Calculated properties

ordered SnSe0.5S1.5 (P-3m1, No. 164), nanosheet, 2L; DFT (LDA); electron effective mass 0.35 electron masses
thallium aluminum bromide (TlAlBr4) (C2/m, No. 12), nanosheet, 1 layer thick; vdW-DF-cx; electron effective mass 0.59 electron masses
Zr3S4Se2 (C2/m, No. 12), nanosheet, 2L; DFT (LDA) (remark: doubtful); electron effective mass 0.41 electron masses
zincblende ZnSe (F-43m, No. 216); mBJ; electron effective mass 0.19 electron masses; vs measured: electron mass 0.16 m_e (cubic)
TiSnGe4Si2O16 (Pmm2, No. 25); SCAN; electron effective mass 1.31 electron masses
BN (P-6m2, No. 187), nanosheet, 1 layer thick; non-SCC DFTB+LJ (tight binding); electron effective mass 0.53 electron masses
indium gallium aluminum phosphide (In2GaAl3P6) (P31m, No. 157); DFT-PBEsol; electron effective mass 0.33 electron masses
barium lead tin oxide (BaPbSn2O6) (I-42m, No. 121); DFT-PBE; electron effective mass 0.48 electron masses
Mg4CdO5 (Immm); DFT-PBE; electron effective mass 0.31 electron masses
ordered Sc0.8In0.2N (C2/m, No. 12); DFT-r2SCAN; electron effective mass 0.42 electron masses
ordered AlP0.5As0.5 (R3m, No. 160); DFT-r2SCAN; electron effective mass 0.32 electron masses
cubic perovskite KZnF3 (Pm-3m); vdW-DF-C09; electron effective mass 0.44 electron masses
ordered Si0.5Ge0.5C7 (Imm2, No. 44); DFT-PBEsol; electron effective mass 0.63 electron masses
sodium barium strontium phosphide (Na3Ba2SrP3) (Amm2, No. 38); DFT-PBEsol; electron effective mass 0.34 electron masses
MgSiO3 (C2/m); DFT-PBEsol; electron effective mass 0.39 electron masses
LaOI (P4/nmm, No. 129), nanosheet, 1 layer thick; PBE+D3(BJ); electron effective mass 0.61 electron masses
manganese platinum sulfide (MnPtS4) (P2/m, No. 10), nanosheet, 1 layer thick; rev-vdW-DF2 (remark: doubtful); electron effective mass 0.99 electron masses
ordered Cs0.5Rb0.5O3Cl (R3m, No. 160); PBE+D3 (remark: doubtful: it relaxed to a cell whose proportions differ from the given one's by over 8%); electron effective mass 1.41 electron masses
ordered Sn0.5Si0.5O2 (P21, No. 4); PBE+D3(BJ); electron effective mass 0.60 electron masses
ordered HfGe0.5Si0.5O4 (C2/m, No. 12); DFT-PBE; electron effective mass 0.39 electron masses
ordered Ba0.5Sr0.5Zr0.5Ti0.5O3 (Pmmm, No. 47); DFT-PBEsol; electron effective mass 0.58 electron masses
ordered ScIn0.5Ga0.5Si2O7 (C2, No. 5); DFT-r2SCAN; electron effective mass 0.59 electron masses
lanthanum yttrium aluminum oxide (LaY3Al4O12) (Im-3m, No. 229); DFT-PBEsol; electron effective mass 0.47 electron masses
ordered In0.25Ga0.75AlO3 (R3, No. 146); DFT-PBEsol; electron effective mass 0.32 electron masses
K2Na2H4Se3S (Cm, No. 8); DFT-PBEsol; electron effective mass 0.32 electron masses
ordered Al0.5In0.5GaS3 (R3, No. 146); SCAN; electron effective mass 0.14 electron masses
ordered ZnS0.6Se0.2Te0.2 (Imm2, No. 44); DFT-r2SCAN; electron effective mass 0.16 electron masses
Ga3Sc2AlPN5 (P3, No. 143); DFT-PBEsol; electron effective mass 0.44 electron masses
In2SiGeO7 (Cm, No. 8); PBE+D3(BJ); electron effective mass 0.30 electron masses
GeSb2SeTe3 (R3m, No. 160); rev-vdW-DF2 (remark: doubtful: the gap is so narrow that the bands may be inverted); electron effective mass 0.14 electron masses
ordered Ga0.6Al0.4As0.2Sb0.8 (Cm, No. 8); DFT (LDA); electron effective mass 0.03 electron masses
ZrGeO4 (Cmmm, No. 65); DFT-PBE; electron effective mass 0.37 electron masses